{"formula": "HfNbAl6", "sg": "C2/m", "case": "(010) surface, 3.9 Å film", "xc": "r²SCAN", "remark": "doubtful: it includes the strain energy of another functional's geometry", "surface energy σ [J/m²]": 1.99}
{"formula": "(110)-oriented orthorhombic BaGe₅ surface", "sg": "Imma", "case": "film 8.4 angstroms in thickness", "xc": "WC", "remark": "doubtful: it includes the strain energy of another functional's geometry", "surface energy σ [J/m²]": 0.70}
{"formula": "(010)-oriented orthorhombic CoFeNi surface", "sg": "Imm2", "case": "film 8.8 angstroms in thickness", "xc": "GGA-PBE", "remark": "doubtful: it includes the strain energy of another functional's geometry", "surface energy σ [J/m²]": 2.72}
{"formula": "α-Zr", "sg": "P63/mmc", "case": "(10-10) surface, 8.3 Å film", "xc": "MEAM (force field)", "surface energy σ [J/m²]": 2.89, "experiment": "Zr (α (hcp), P63/mmc): mean surface energy 1.9 J/m²"}
{"formula": "(11-20)-oriented rhombohedral AsIn₂N surface", "sg": "R3m", "case": "film 5.8 angstroms in thickness", "xc": "PET-OMAD-S (machine-learned potential)", "surface energy σ [J/m²]": 0.54}
{"formula": "(100)-oriented α-cristobalite-like carbon dioxide surface", "case": "film 4.1 angstroms in thickness", "xc": "GGA-PBE", "surface energy σ [J/m²]": -1.07}
{"formula": "(110)-oriented L21 Co₂MnSi surface", "case": "film 7.9 angstroms in thickness", "xc": "GGA-PBE", "remark": "doubtful: it includes the strain energy of another functional's geometry", "surface energy σ [J/m²]": 2.15}
{"formula": "(11-20)-oriented rhombohedral PbSeSnTe surface", "sg": "R3m", "case": "film 6.6 angstroms in thickness", "xc": "GGA-PBE", "remark": "doubtful: it includes the strain energy of another functional's geometry", "surface energy σ [J/m²]": 0.34}
{"formula": "(100)-oriented tetragonal BaS₂Te surface", "sg": "P-42₁m", "case": "film 7.2 angstroms in thickness", "xc": "GGA-PBE", "remark": "doubtful: it includes the strain energy of another functional's geometry", "surface energy σ [J/m²]": 0.24}
{"formula": "(001)-oriented epsilon-FeSi-type nickel monosilicide surface", "case": "film 4.5 angstroms in thickness", "xc": "r²SCAN", "surface energy σ [J/m²]": 1.02}
{"formula": "cubic Ag (silver)", "sg": "Fm-3m", "case": "(111)-oriented surface, film 7.2 angstroms in thickness", "xc": "PET-MAD-S 1.6 (machine-learned potential)", "surface energy σ [J/m²]": 0.94, "experiment": "Ag (Fm-3m): mean surface energy 1.14 J/m²"}
{"formula": "orthorhombic GaNbO₄ (gallium niobate)", "sg": "Cmmm", "case": "(010)-oriented surface, film 6.7 angstroms in thickness", "xc": "GGA-PBE", "remark": "doubtful: it includes the strain energy of another functional's geometry", "surface energy σ [J/m²]": 0.08}
{"formula": "hexagonal TiAl (titanium aluminide)", "sg": "P-6m2", "case": "(11-20)-oriented surface, film 10.1 angstroms in thickness", "xc": "PET-OMat-S (machine-learned potential)", "surface energy σ [J/m²]": 1.48}
{"formula": "MnP-type PdGe", "sg": "Pnma", "case": "(001) surface, 12.4 Å film", "xc": "DFT-LDA", "remark": "doubtful: it includes the strain energy of another functional's geometry", "surface energy σ [J/m²]": 1.54}
{"formula": "(11-20)-oriented rhombohedral CuOSY surface", "sg": "R3m", "case": "film 5.7 angstroms in thickness", "xc": "GGA-PBEsol", "surface energy σ [J/m²]": 0.97}
{"formula": "NaAgH2F4", "sg": "C2/m", "case": "(010) surface, 8.8 Å film", "xc": "GGA-PBEsol", "surface energy σ [J/m²]": 0.21}
{"formula": "FeTeS", "sg": "Pmn21", "case": "(100) surface, 7.2 Å film", "xc": "LDA+U", "remark": "doubtful: it includes the strain energy of another functional's geometry", "surface energy σ [J/m²]": 1.33}
{"formula": "(010)-oriented orthorhombic AlIn₂P₃ surface", "sg": "Imm2", "case": "film 6.1 angstroms in thickness", "xc": "GGA-PBEsol", "surface energy σ [J/m²]": 0.79}
{"formula": "(0001)-oriented hexagonal AgLi₃ surface", "sg": "P6₃/mmc", "case": "film 11.6 angstroms in thickness", "xc": "PW91", "remark": "doubtful: it includes the strain energy of another functional's geometry", "surface energy σ [J/m²]": 0.64}
{"formula": "(100)-oriented orthorhombic GePd₂Si surface", "sg": "Pmn2₁", "case": "film 6.9 angstroms in thickness", "xc": "GGA-PBEsol", "surface energy σ [J/m²]": 1.46}
{"formula": "(101)-oriented tetragonal Pb₂Rh surface", "sg": "I4/mcm", "case": "film 4.4 angstroms in thickness", "xc": "PET-OMAD-S (machine-learned potential)", "surface energy σ [J/m²]": 0.72}
{"formula": "Pb3CdTe4", "sg": "R-3m", "case": "(11-20) surface, 4.5 Å film", "xc": "MACE-MPA-0 (machine-learned potential)", "surface energy σ [J/m²]": 0.10}
{"formula": "(010)-oriented monoclinic AlAsGa₂P₂ surface", "sg": "Cm", "case": "film 5.9 angstroms in thickness", "xc": "GGA-PBEsol", "surface energy σ [J/m²]": 0.91}
{"formula": "(11-20)-oriented rhombohedral AlGaP₂ surface", "sg": "R3m", "case": "film 7.8 angstroms in thickness", "xc": "PBE+D3(BJ)", "remark": "doubtful: it includes the strain energy of another functional's geometry", "surface energy σ [J/m²]": 1.07}
{"formula": "pyrite-type ZnSe2", "sg": "Pa-3", "case": "(110) surface, 6.7 Å film", "xc": "PET-MAD-S 1.6 (machine-learned potential)", "surface energy σ [J/m²]": 0.45}
{"formula": "(110)-oriented tetragonal MoTa₂W₂ surface", "sg": "I4mm", "case": "film 6.8 angstroms in thickness", "xc": "PET-MAD-S 1.6 (machine-learned potential)", "surface energy σ [J/m²]": 3.07}
{"formula": "cubic Cu (copper)", "sg": "Fm-3m", "case": "(001)-oriented surface, film 16.3 angstroms in thickness", "xc": "PET-OMat-S (machine-learned potential)", "surface energy σ [J/m²]": 1.60, "experiment": "Cu (Fm-3m): mean surface energy 1.65 J/m²"}
{"formula": "(001)-oriented monoclinic Al₂Ga₂O₈Si surface", "sg": "C2/m", "case": "film 22.4 angstroms in thickness", "xc": "GGA-PBEsol", "surface energy σ [J/m²]": 1.60}
{"formula": "(001)-oriented orthorhombic Mo₂W surface", "sg": "Fmmm", "case": "film 13.3 angstroms in thickness", "xc": "r²SCAN", "remark": "doubtful: it includes the strain energy of another functional's geometry", "surface energy σ [J/m²]": 3.05}
{"formula": "(11-20)-oriented rhombohedral CoFeSi₄ surface", "sg": "R-3m", "case": "film 5.7 angstroms in thickness", "xc": "GGA-PBE", "remark": "doubtful", "surface energy σ [J/m²]": 1.58}
{"formula": "orthorhombic Na₂S (sodium sulfide)", "sg": "Pnma", "case": "(010)-oriented surface, film 4.3 angstroms in thickness", "xc": "GGA-PBE", "surface energy σ [J/m²]": 0.30}
{"formula": "Si2CGe", "sg": "Pmn21", "case": "(100) surface, 6.7 Å film", "xc": "GGA-PBE", "surface energy σ [J/m²]": 0.64}